1L-MoS2–amorphous Ta0.9La0.1O2.4 interface by r2SCAN (remark: a learned potential made the glass; this method failed its lab check) -> insulator density 7.070 g/cm^3, relative permittivity of the insulating film at optical frequencies 4.065